Simulation summary

Compound; Space group; Case; Functional; Electron affinity (EA) [eV]
Sn5O6(1 0 0) surface; P21/c; top layer Sn, then O and O, from the bulk band edges; hybrid DFT (HSE06); 3.0
Ti2Pt2GaBi(1 1 2) surface; I-42d; top layer half a layer of Ti, then Ti and Pt, from the bulk band edges; hybrid DFT (HSE06); 2.6
Ca2YSbO6; R-3; (01-12) surface, ending in O over O and YSb, from the bulk band edges; DFT (r2SCAN); 1.2
AgMg2InSe4; Cm; (010) surface, ending in AgMg2InSe4 over AgMg2InSe4, from the bulk band edges; hybrid DFT (HSE06); 4.7
KCdGeAs2; P-1; (010) surface, ending in Cd over 2 As, from the bulk band edges; r2SCAN+rVV10; 2.9
Ru2Si3; Pbcn; (100) surface, ending in half a plane of Si over Si and 2 Ru, from the bulk band edges; hybrid DFT (HSE06); 3.9
Sn2TeSe6; C2/m; (10-1) surface, ending in Se over half a plane of Se, Te, half a plane of Se and Sn, from the bulk band edges; hybrid DFT (HSE06); 5.3
Li2SnS3; C2/c; (001) surface, ending in half a plane of Li over 3 S, from the bulk band edges; DFT (r2SCAN); 2.9
Cd4TeSe2S(1 1 0) surface; I-42m; top layer Cd, then 2 Se, from the bulk band edges; r2SCAN+rVV10; 4.8
BaSrCuO3(1 0 0) surface; C2/m; top layer BaSrO2, then Cu2O2, from the bulk band edges; hybrid DFT (HSE06); 0.7
gamma-lithium iodate(1 0 0) surface; -; top layer Li, then O, from the bulk band edges; DFT (r2SCAN); 2.5
antiperovskite Ca3BiN; Pm-3m; (110) surface, ending in half a plane of Ca over CaBiN, from the bulk band edges; DFT (r2SCAN); 1.1
C8H8Cu2N8(1 0 -2) surface; P21/c; top layer N (out of CNH), then CH (out of CNH) and H, from the bulk band edges; hybrid DFT (HSE06); 2.7
Ca3AlSb3(1 0 0) surface; Pnma; top layer Sb, then Ca, from the bulk band edges; hybrid DFT (HSE06); 3.0
CuGaSeS(1 1 0) surface; Cc; top layer Cu, then Se and Cu, from the bulk band edges; hybrid DFT (HSE06); 4.0
Rb2Ag(SCN)3(0 1 0) surface; P21/c; top layer Rb, then N, from the bulk band edges; hybrid DFT (HSE06); 1.4
vanadyl arsenate (VO(AsO4)); Pnma; (1 0 1) facet, top layer O, then V, from the bulk band edges; DFT (r2SCAN); 6.3
vysotskite (palladium monosulfide); -; (1 2 1) facet, top layer S, then S and Pd, from the bulk band edges; hybrid DFT (HSE06); 5.5
In2TeSe4(1 1 0) surface; I4/m; top layer half a layer of Te, then Se, from the bulk band edges; r2SCAN+rVV10; 4.1
FeVMoO7; P-1; (100) surface, ending in O over O and Fe, from the bulk band edges; hybrid DFT (HSE06); 5.1
yttrium polyphosphate (YP3O9); P21/m; (1 0 0) facet, top layer O, then 5 O, from the bulk band edges; hybrid DFT (HSE06); 1.6
C10H15CaNO9P2; P-1; (010) surface, ending in H over O, 3 H, H2O2, H, C2H and CaC4HO4, from the bulk band edges; hybrid DFT (HSE06); 2.9
Bi2O2(SO4); C2/c; (2 0 -1) facet, top layer O, then 2 O, from the bulk band edges; hybrid DFT (HSE06); 3.2
CaZrTeO6(10-12) surface; P-31c; top layer O, then O, O and O, from the bulk band edges; DFT (r2SCAN); 3.8
Sr2Mg(BO3)2; C2/m; (001) surface, ending in Sr over 2 O, from the bulk band edges; hybrid DFT (HSE06); -1.4
CaLa2MoO6(1 0 -1) surface; P21/c; top layer O, then O and O, from the bulk band edges; r2SCAN+U; 2.2
inverse spinel nickel gallium oxide(1 1 0) surface; P4122; top layer half a layer of Ga, then NiGaO4, Ga, NiGaO4, Ga, NiGaO4 and Ga, from the bulk band edges; r2SCAN+U; 3.6
KC6O3NH2Cl2(0 1 -1) surface; P-1; top layer half a layer of Cl, then H, from the bulk band edges; r2SCAN+rVV10; 3.7
SrAl2SiO3N2(0 0 1) surface; P212121; top layer O, then SrAlO, from the bulk band edges; DFT (r2SCAN); 0.8
WSb2O6(1 0 0) surface; P-1; top layer Sb, then O and O, from the bulk band edges; DFT (r2SCAN); 4.2
anti-Ruddlesden–Popper Ba4As2O(1 0 1) surface; -; top layer half a layer of BaO, then Ba, from the bulk band edges; hybrid DFT (HSE06); 1.1
anhydrous zinc sulfate (ZnSO4); Cmcm; (1 1 2) facet, top layer O, then O and O, from the bulk band edges; hybrid DFT (HSE06); 3.2